K2YUS4 (P2/m)
functional: r2SCAN+rVV10
computed band gap: 0.00 eV

Sr2Rh3Sn5 (Ibam)
functional: r²SCAN
mean Bader basin volume (Sr): 18.9 Å³
mean Bader basin volume (Rh): 23.3 Å³
mean Bader basin volume (Sn): 24.5 Å³